First-principles data

HSE06 on r2SCAN geometries run on InGaZnO4 in the R3m structure with 25% Pb occupancy of the Ga positions (dopant density 3.1×10²¹ cm⁻³), crystal with Ga and Zn in separate layers, periodic array of neutral dopants, at the undoped r2SCAN lattice, no spin-orbit coupling (remark: not checked against measurements) finished: theoretical band gap of the undoped host = 2.996 eV